We ran BLYP on Ir(W) (8-fold site) in W2As3 (No. 12) (1 out of 12) (remark: doubtful: it includes the strain energy of another functional's geometry) and found that its substitution energy is 0.00 eV.
When Si(As) in Na2RaAs2 (No. 139) (1 out of 18) is calculated with r²SCAN, the substitution energy is 1.88 eV.
We ran r²SCAN on Pb(Ga) in Au3Ag3Ga (No. 176) (1 out of 4) and found that its substitution energy is 0.58 eV.
When N(C) in Zr3C2S (No. 194) (1 out of 16) is calculated with MS0 (remark: doubtful: it includes the strain energy of another functional's geometry), the substitution energy is -1.39 eV.
When O(N) in Li7AuN2 (No. 65) (1 out of 12) is calculated with GGA-PBEsol, the substitution energy is -4.27 eV.
We ran GGA-PBEsol on Hg(Al) (5-fold site) in Ca2Au4AgAl3 (No. 21) (1 out of 9) and found that its substitution energy is 0.77 eV.
When Zn(Ni) in Ni2GaSi (No. 123) (1 out of 16) is calculated with r²SCAN, the substitution energy is 2.24 eV.
We ran DFT-LDA on Sc substituting for Sr (site 2 of 3) in Sr3Mn2FeO9 (P3m1) (1 in 9) (remark: doubtful: it includes the strain energy of another functional's geometry) and found that its substitution energy is -0.40 eV.
When As(Si) in ZrCoSi (No. 129) (1 out of 8) is calculated with SG4, the substitution energy is -0.18 eV.
When N(S) (site 2 of 3) in ordered GaTe0.625S0.375 (No. 156) (1 out of 9) is calculated with r2SCAN+rVV10, the substitution energy is 2.93 eV.
We ran SevenNet-l3i5 (machine-learned potential) on Cu(Si) in Mn5Si3-type Y5Si3 (1 out of 12) and found that its substitution energy is 1.48 eV.
We ran rVV10 on S substituting for I in NbSe2IBr (P-1) (1 in 6) and found that its substitution energy is 0.84 eV.
When Al substituting for Sn (next to 2 Si and 2 Sn) in Sn4Ge3Si9 (Pm) (1 in 8) is calculated with vdW-DF2 (remark: doubtful: it includes the strain energy of another functional's geometry), the substitution energy is -0.67 eV.
We ran r²SCAN on Se substituting for O (2-fold site) in IrCu2O5 (C2/c) (1 in 30) and found that its substitution energy is 3.16 eV.
We ran rev-vdW-DF2 on Pt substituting for Hf in cubic Hf3N4 (I-43d) (1 in 12) (remark: doubtful: it includes the strain energy of another functional's geometry) and found that its substitution energy is 7.95 eV.
We ran PET-OMat-S (machine-learned potential) on N(C) in Ti3AlC (No. 63) (1 out of 6) and found that its substitution energy is -2.03 eV.
We ran HSE on Al(Si) in K2SiAs2 (No. 72) (1 out of 10) (remark: doubtful: the k-mesh, or the interpolation on it, may be too coarse) and found that its substitution energy is 0.04 eV.
We ran r²SCAN on Ru substituting for Rh in KSrRhH6 (F-43m) (1 in 8) (remark: doubtful: the run may have ended in a false, metastable or unconverged electronic or spin state) and found that its substitution energy is 2.22 eV.
We ran PET-OMAD-S (machine-learned potential) on Ir(S) in InS (No. 58) (1 out of 16) and found that its substitution energy is 2.52 eV.
We ran HSE06+D3(BJ) on Te(Cl) (site 2 of 2) in InClBr2 (No. 1) (1 out of 8) (remark: doubtful: it includes the strain energy of another functional's geometry) and found that its substitution energy is 2.53 eV.
When Mg substituting for In (site 1 of 5) in Ba2AgIn7 (C222) (1 in 21) is calculated with PET-OMat-S (machine-learned potential), the substitution energy is 0.05 eV.
When Hg(Au) in LiAuP2 (No. 12) (1 out of 12) is calculated with MACE-MPA-0 (machine-learned potential), the substitution energy is 0.56 eV.
We ran r2SCAN+D4 on S substituting for O in BiGaO3 (R-3) (1 in 24) and found that its substitution energy is 2.25 eV.
We ran r²SCAN on Ga substituting for Si (next to 6 Pt and 3 Zr) in Zr3Pt4Si4 (C2/m) (1 in 12) and found that its substitution energy is 0.29 eV.